First-principles data

crystal, space group, case, method, remark, result
TiNbO4, I-4m2, -, r2SCAN+U, -, plasma frequency ωp 2.22 eV; RMS Fermi velocity 3.36 ×10⁵ m/s; ρ·λ 37.5 ×10⁻¹⁶ Ω m²; minimum plasma frequency 0.15 eV; maximum plasma energy ħω_p 2.72 eV; figure of merit ρλ along the optimal transport axis 25.1 ×10⁻¹⁶ Ω m²
CrFeRuGa, Imm2, -, r²SCAN, -, Vzz(Ru) 3.55 ×10²¹ V/m²; EFG asymmetry (Ru) 0.32; Ru quadrupolar coupling constant CQ (absolute value) 39.5 MHz; Ru NQR frequency ν_NQR (highest line) 11.6 MHz; Vzz(Ga) -2.11 ×10²¹ V/m²; EFG asymmetry (Ga) 0.73
FePt9Sn2, P4/mmm, -, r²SCAN, -, EFG asymmetry (Fe) 0.03
V3Ga2Al, Cmmm, -, r²SCAN, -, E_above_hull 9 meV per atom
Ti3V2As3, P63/mcm, -, r2SCAN+SOC, -, magnetocrystalline anisotropy constant 0.0027 MJ/m³; MAE 0.0004 meV per magnetic atom
Ba4Pt2Ag5, P2/m, -, r²SCAN, -, Vzz(Pt) 26.7 ×10²¹ V/m²; EFG asymmetry (Pt) 0.31
PdAlIrO6, P-31c, -, r²SCAN, -, Ir quadrupolar coupling constant CQ (absolute value) 260 MHz; Ir NQR frequency ν_NQR (highest line) 130 MHz
rutile MgF2, P42/mnm, Sc on Mg's site, r2SCAN with HSE06 band edges, -, transition level ε(+1/0) measured from the VBM 7.75 eV; transition level ε(+1/0) measured down from the CBM 1.72 eV
CaAu2GaAl, I-4m2, 197Au Mössbauer spectrum, r²SCAN, -, ΔEQ(Au) -0.96 mm/s; Vzz(Au) -9.01 ×10²¹ V/m²; EFG asymmetry (Au) 0.21
ZnIn14Sn, P4/mmm, -, r²SCAN, -, E_above_hull 61 meV per atom
BaSrAuSi3, Fmmm, -, r²SCAN, -, Vzz(Au) 42.8 ×10²¹ V/m²; EFG asymmetry (Au) 0.17; Au quadrupolar coupling constant CQ (absolute value) 566 MHz; Au NQR frequency ν_NQR (highest line) 284 MHz
AuTa2S6, C2/m, 197Au Mössbauer spectrum, r2SCAN+rVV10, -, ΔEQ(Au) 1.59 mm/s; Vzz(Au) 14.9 ×10²¹ V/m²; EFG asymmetry (Au) 0.21
TiPtGe (100)/Ba3P4 (110), -, -, r2SCAN+rVV10, -, interface dipole Δ 2.04 eV
SrZrSi2O7, P21/c, hole transport, r2SCAN+SOC, "The holes are so heavy that they may hop rather than move in bands, which the calculation assumes", 300 K Seebeck coefficient when doped to 1e+21 carriers per cubic centimeter 106 μV/K
NbV2O6, P1, -, r2SCAN+U, -, "rms vibrational amplitude of Nb in the a direction at 298 K 0.060 angstrom; Nb rms displacement from equilibrium along b, ⟨u_b²⟩^(1/2), at 298 K 0.063 angstrom; root-mean-square displacement of niobium along the c axis at 298 K 0.053 angstrom; rms vibrational amplitude of V in the a direction at 298 K 0.057 angstrom; V rms displacement from equilibrium along b, ⟨u_b²⟩^(1/2), at 298 K 0.059 angstrom; root-mean-square displacement of vanadium along the c axis at 298 K 0.063 angstrom"
"non-crystalline cobalt-scandium-boron-phosphorus (55 at.% Co, 6 at.% Sc, 30 at.% B and 9 at.% P)", -, -, r²SCAN, a learned potential made the glass; the density missed its lab check, mean coordination by solid-angle shells 11.190; mean bond length by solid-angle shells 2.371 Å